| Compound | System | Theory | Remark | Result |
|---|---|---|---|---|
| F-modified Al(111) (1.2 F nm⁻² added to the bare surface) | recoil ejection of AlF from the surface, kick along the outward normal to the group AlF as a whole, which has 6 Al-Al bonds to the surface and whose Al lies 1.69 Å below the highest atom, 0.83 nm² cell at 0 K | r2SCAN | this method missed its lab check on differences between elements' cohesive energies | energy cost of removing a neutral AlF group with both fragment and surface held rigid 2.30 eV |
| H-passivated Si(111) (initially one H per top-layer Si) with HCl added at a coverage of 0.9 nm⁻² | recoil ejection of H from the surface, kick along the outward normal to the H atom, which has 1 H-Si bond to the surface and is outermost, 1.15 nm² cell at 0 K | PBEsol on r²SCAN geometries | the same calculation in r2SCAN missed its lab check on differences between elements' cohesive energies | rigid dissociation energy for loss of neutral H (no atoms relaxed) 3.47 eV |